HSE06 gives SrMgS2O8 in R-3 a calculated smallest direct gap of 8.322 eV. HSE06 predicts that BrCa2H3 in P-3m1, No. 164 has a calculated smallest direct gap of 2.855 eV.